We ran r2SCAN+rVV10 on MoTe2Se2Br (space group P-1) and found that its selenium 4p occupation number per atom is 4.2, its mean energy of the filled selenium 4p states measured from the valence band edge is -3.12 eV, its bromine 4p occupation number per atom is 5.5 and its mean energy of the filled bromine 4p states measured from the valence band edge is -2.16 eV.

We ran r2SCAN on tetragonal LiBa4CuO4(CO3)2 (space group #121) and found that its barium 5p occupation number per atom is 5.9, its mean energy of the filled barium 5p states measured from the valence band edge is -11.03 eV, its copper 3d occupation number per atom is 9.0, its mean energy of the filled copper 3d states measured from the valence band edge is -3.07 eV, its carbon 2p occupation number per atom is 1.4 and its mean energy of the filled carbon 2p states measured from the valence band edge is -6.71 eV.

When Zr5FeRh2 (space group Pbam) is calculated with r2SCAN, the zirconium 4d occupation number per atom is 3.0, the Zr 4d-band center vs. EF (occupied states) is -2.12 eV, the iron 3d occupation number per atom is 7.0, the Fe 3d-band center vs. EF (occupied states) is -1.96 eV, the rhodium 4d occupation number per atom is 8.3 and the Rh 4d-band center vs. EF (occupied states) is -2.89 eV.

When orthorhombic CsKZnH4 (space group #63) is calculated with r2SCAN, the hydrogen 1s occupation number per atom is 1.6 and the mean energy of the filled hydrogen 1s states measured from the valence band edge is -1.27 eV.

We ran r2SCAN+rVV10 on C10H16Li4N2O10 (space group P-1) and found that its hydrogen 1s occupation number per atom is 0.6 and its mean energy of the filled hydrogen 1s states measured from the valence band edge is -5.46 eV.

When monoclinic Tl3Bi2MnSe6 (space group #12) is calculated with r2SCAN+rVV10, the thallium 6s occupation number per atom is 1.8, the Tl 6s-band center vs. EF (occupied states) is -4.76 eV, the thallium 6p occupation number per atom is 1.1, the bismuth 6s occupation number per atom is 2.0, the Bi 6s-band center vs. EF (occupied states) is -10.40 eV and the bismuth 6p occupation number per atom is 2.3.

We ran r2SCAN+U on MnSnF4 (space group P-1) and found that its fluorine 2p occupation number per atom is 5.7 and its mean energy of the filled fluorine 2p states measured from the valence band edge is -4.49 eV.

When trigonal Pd7Cu4Zn (space group #164) is calculated with r2SCAN, the palladium 4d occupation number per atom is 9.5, the Pd 4d-band center vs. EF (occupied states) is -2.52 eV, the copper 3d occupation number per atom is 9.8, the Cu 3d-band center vs. EF (occupied states) is -2.11 eV, the zinc 3d occupation number per atom is 10 and the Zn 3d-band center vs. EF (occupied states) is -7.04 eV.

We ran r2SCAN+U+rVV10 on monoclinic C4H12N2O10P2V2 (space group #14) and found that its carbon 2p occupation number per atom is 2.8, its mean energy of the filled carbon 2p states measured from the valence band edge is -6.54 eV, its phosphorus 3p occupation number per atom is 1.0, its mean energy of the filled phosphorus 3p states measured from the valence band edge is -6.71 eV, its oxygen 2p occupation number per atom is 5.0 and its mean energy of the filled oxygen 2p states measured from the valence band edge is -4.25 eV.

We ran r2SCAN+rVV10 on Fr2TlGaCl6 (space group Fm-3m) and found that its thallium 6s occupation number per atom is 1.9, its mean energy of the filled thallium 6s states measured from the valence band edge is -3.08 eV, its thallium 6p occupation number per atom is 0.9, its gallium 4s occupation number per atom is 0.9, its mean energy of the filled gallium 4s states measured from the valence band edge is -7.84 eV and its gallium 4p occupation number per atom is 1.6.

We ran r2SCAN on trigonal CaY (space group #164) and found that its yttrium 4d occupation number per atom is 2.1 and its Y 4d-band center vs. EF (occupied states) is -0.88 eV.

We ran r2SCAN on orthorhombic ZrNb5 (space group #65) and found that its zirconium 4d occupation number per atom is 3.1, its Zr 4d-band center vs. EF (occupied states) is -1.60 eV, its niobium 4d occupation number per atom is 4.3 and its Nb 4d-band center vs. EF (occupied states) is -1.59 eV.

When tetragonal Y5Bi4S (space group #87) is calculated with r2SCAN+rVV10, the yttrium 4d occupation number per atom is 2.0, the bismuth 6s occupation number per atom is 1.6, the Bi 6s-band center vs. EF (occupied states) is -11.32 eV, the bismuth 6p occupation number per atom is 3.9, the Bi 6p-band center vs. EF (occupied states) is -2.78 eV and the sulfur 3p occupation number per atom is 4.8.

When Ca2Ni3IrSn4 (space group P-4m2) is calculated with r2SCAN, the tin 5p occupation number per atom is 3.1 and the Sn 5p-band center vs. EF (occupied states) is -3.17 eV.

We ran r2SCAN+rVV10 on rhombohedral Li2PbSnI6 (space group #146) and found that its iodine 5p occupation number per atom is 5.4 and its mean energy of the filled iodine 5p states measured from the valence band edge is -1.99 eV.

When Ni2FeO2(BO3) ludwigite is calculated with r2SCAN+U, the oxygen 2p occupation number per atom is 5.1 and the mean energy of the filled oxygen 2p states measured from the valence band edge is -3.88 eV.

We ran r2SCAN on CaLaNi2Sb2 (space group P63/mmc) and found that its antimony 5s occupation number per atom is 1.6, its Sb 5s-band center vs. EF (occupied states) is -9.57 eV, its antimony 5p occupation number per atom is 4.1 and its Sb 5p-band center vs. EF (occupied states) is -2.82 eV.

We ran r2SCAN on monoclinic La8RhZn2 (space group #12) and found that its lanthanum 5d occupation number per atom is 2.4, its La 5d-band center vs. EF (occupied states) is -1.23 eV, its lanthanum 4f occupation number per atom is 0.1, its La 4f-band center vs. EF (occupied states) is -1.02 eV, its rhodium 4d occupation number per atom is 8.3 and its Rh 4d-band center vs. EF (occupied states) is -2.53 eV.

We ran r2SCAN on monoclinic Co7Ge3 (space group #12) and found that its cobalt 3d occupation number per atom is 7.9, its Co 3d-band center vs. EF (occupied states) is -2.61 eV, its germanium 4s occupation number per atom is 1.4, its Ge 4s-band center vs. EF (occupied states) is -10.15 eV, its germanium 4p occupation number per atom is 3.1 and its Ge 4p-band center vs. EF (occupied states) is -5.01 eV.

We ran r2SCAN on orthorhombic LiTa2SbO8 (space group #65) and found that its tantalum 5d occupation number per atom is 2.3, its mean energy of the filled tantalum 5d states measured from the valence band edge is -4.03 eV, its antimony 5s occupation number per atom is 0.6, its mean energy of the filled antimony 5s states measured from the valence band edge is -8.33 eV, its antimony 5p occupation number per atom is 1.0 and its mean energy of the filled antimony 5p states measured from the valence band edge is -5.07 eV.

We ran r2SCAN on monoclinic LaPd2In2 (space group #11) and found that its lanthanum 5d occupation number per atom is 2.0, its La 5d-band center vs. EF (occupied states) is -2.26 eV, its lanthanum 4f occupation number per atom is 0.2, its La 4f-band center vs. EF (occupied states) is -1.86 eV, its palladium 4d occupation number per atom is 9.3 and its Pd 4d-band center vs. EF (occupied states) is -3.17 eV.

We ran r2SCAN on tetragonal LaMgCoAl2 (space group #123) and found that its lanthanum 5d occupation number per atom is 2.7, its La 5d-band center vs. EF (occupied states) is -2.15 eV, its lanthanum 4f occupation number per atom is 0.1, its La 4f-band center vs. EF (occupied states) is -1.57 eV, its cobalt 3d occupation number per atom is 8.2 and its Co 3d-band center vs. EF (occupied states) is -2.18 eV.

We ran r2SCAN on tetragonal Hf2Pt3Ag (space group #99) and found that its hafnium 5d occupation number per atom is 2.9, its Hf 5d-band center vs. EF (occupied states) is -3.01 eV, its platinum 5d occupation number per atom is 9.0, its Pt 5d-band center vs. EF (occupied states) is -3.29 eV, its silver 4d occupation number per atom is 9.7 and its Ag 4d-band center vs. EF (occupied states) is -5.22 eV.

When La2NiSi3 (space group Fmmm) is calculated with r2SCAN, the lanthanum 5d occupation number per atom is 2.2, the La 5d-band center vs. EF (occupied states) is -2.32 eV, the lanthanum 4f occupation number per atom is 0.2, the La 4f-band center vs. EF (occupied states) is -1.78 eV, the nickel 3d occupation number per atom is 8.9 and the Ni 3d-band center vs. EF (occupied states) is -1.89 eV.

When Sr4InSi (space group C2/c) is calculated with r2SCAN, the indium 5s occupation number per atom is 1.7, the In 5s-band center vs. EF (occupied states) is -4.92 eV, the indium 5p occupation number per atom is 3.6, the In 5p-band center vs. EF (occupied states) is -0.67 eV, the silicon 3p occupation number per atom is 4.0 and the Si 3p-band center vs. EF (occupied states) is -1.43 eV.

We ran r2SCAN on trigonal MgZn2O3 (space group #164) and found that its zinc 3d occupation number per atom is 9.9, its mean energy of the filled zinc 3d states measured from the valence band edge is -4.59 eV, its oxygen 2p occupation number per atom is 5.4 and its mean energy of the filled oxygen 2p states measured from the valence band edge is -2.74 eV.

When BaAgSb (space group I41md) is calculated with r2SCAN+rVV10, the antimony 5p occupation number per atom is 4.6 and the mean energy of the filled antimony 5p states measured from the valence band edge is -1.89 eV.

We ran r2SCAN+U on monoclinic Fe4OF6 (space group #15) and found that its iron 3d occupation number per atom is 6.1, its mean energy of the filled iron 3d states measured from the valence band edge is -3.35 eV, its oxygen 2p occupation number per atom is 5.3, its mean energy of the filled oxygen 2p states measured from the valence band edge is -3.96 eV, its fluorine 2p occupation number per atom is 5.7 and its mean energy of the filled fluorine 2p states measured from the valence band edge is -5.42 eV.

We ran r2SCAN on monoclinic Sc6PdIn3 (space group #11) and found that its indium 5p occupation number per atom is 2.6 and its In 5p-band center vs. EF (occupied states) is -2.23 eV.

We ran r2SCAN on monoclinic Ti2TaNb8 (space group #12) and found that its titanium 3d occupation number per atom is 2.8, its Ti 3d-band center vs. EF (occupied states) is -1.20 eV, its tantalum 5d occupation number per atom is 3.9, its Ta 5d-band center vs. EF (occupied states) is -1.73 eV, its niobium 4d occupation number per atom is 4.3 and its Nb 4d-band center vs. EF (occupied states) is -1.65 eV.

We ran r2SCAN+rVV10 on orthorhombic TlF (space group #57) and found that its thallium 6s occupation number per atom is 1.7, its mean energy of the filled thallium 6s states measured from the valence band edge is -2.51 eV, its thallium 6p occupation number per atom is 0.7, its mean energy of the filled thallium 6p states measured from the valence band edge is -2.83 eV, its fluorine 2p occupation number per atom is 5.6 and its mean energy of the filled fluorine 2p states measured from the valence band edge is -2.77 eV.

When triclinic C10H16N2S4 (space group #2) is calculated with r2SCAN+rVV10, the sulfur 3p occupation number per atom is 4.1 and the mean energy of the filled sulfur 3p states measured from the valence band edge is -2.38 eV.